- hexagonal IrTiSc (10-10) in P-62m, No. 189, d_slab = 9.4 Å: DFT-LDA density of states within about 0.2 eV of the Fermi level 1.319 states/eV per atom
- trigonal Al4Ga2AsSb5 in P3m1, No. 156, silicon at the aluminum position (site 2 of 4), substitution level 1/16: PBEsol+D3(BJ) (remark: doubtful: it includes the strain energy of another functional's geometry) substitution energy 1.13 eV
- cubic MnTl2Br6 in Fm-3m, No. 225: GAM (remark: doubtful: it includes the strain energy of another functional's geometry) energy of formation -0.74 eV/atom
- rocksalt CdO, arsenic at the oxygen position, 12.5% As doping: SCAN density of states within about 0.4 eV of the Fermi level 0.278 states/eV per atom
- monoclinic ordered MoS1.5Te0.5 in C2/m, No. 12, neutral molybdenum monovacancy (next to 4 S and 2 Te), supercell size: 24 atoms, reference: pure elements: HSE06 hybrid DFT (remark: doubtful: it includes the strain energy of another functional's geometry) defect formation energy 5.44 eV
- monoclinic Mo2Nb2S7Se in Pm, No. 6, neutral sulfur monovacancy (site 1 of 7), supercell size: 24 atoms, reference: pure elements: r2SCAN+D3(BJ) defect formation energy 3.26 eV
- monoclinic AuCu2Ni8 in C2/m, No. 12: PET-OMat-S (machine-learned potential) transverse speed of sound in a polycrystal 2.571 km/s, elastic Debye temperature 379.4 K
- trigonal AlTaTi2C2 in P-3m1, No. 164, cadmium at the aluminum position, 12.5% Cd doping: r2SCAN meta-GGA density of states within about 0.4 eV of the Fermi level 0.332 states/eV per atom
- AgIBr2 in C2/m, (100) surface, 3.7 Å film: sX-LDA calculated smallest direct gap 1.715 eV
- trigonal Li2TeCl6 in P-31m, No. 162, neutral lithium monovacancy, supercell size: 27 atoms, reference: pure elements: PET-OMat-S+D3(BJ) (machine-learned potential) defect formation energy 4.00 eV
- trigonal Si4CGe3 (11-20) in P3m1, No. 156, d_slab = 5.5 Å: r2SCAN meta-GGA (remark: doubtful) density of states within about 0.2 eV of the Fermi level 0.192 states/eV per atom
- CuPt-ordered In2PAs in R3m: r2SCAN meta-GGA energy of formation -0.38 eV/atom
- Y2PdGe in P21/m: DFT (PBEsol) (remark: without LO-TO splitting) top optical phonon 186 cm-1
- BaNiO3 in P63mc, Sc substituting for Ba, 1 in 6: r2SCANh calculated widest gap near the Fermi level 1.533 eV, calculated gap between filled and empty levels 0.000 eV, net spin moment of the cell 1 μB, largest spin moment on one atom 0.438 μB
- MoO3-II in P21/m, Si substituting for O (site 3 of 3), 1 in 24: r2SCAN+rVV10 lattice constant a 3.881 Å, lattice constant b 3.718 Å, lattice constant c 7.215 Å, mean distance from the doped site to its 2 nearest neighbours 1.632 Å, change in volume per atom 1.616 %
- monoclinic Al3Ag3Co2 in Cm, No. 8: PET-OMat-S (machine-learned potential) shear modulus (Hill average) 27.57 GPa, Young's modulus (Hill average) 76.72 GPa, Poisson's ratio (Hill average) 0.391, longitudinal speed of sound in a polycrystal 4.553 km/s, transverse speed of sound in a polycrystal 1.924 km/s, elastic Debye temperature 265.2 K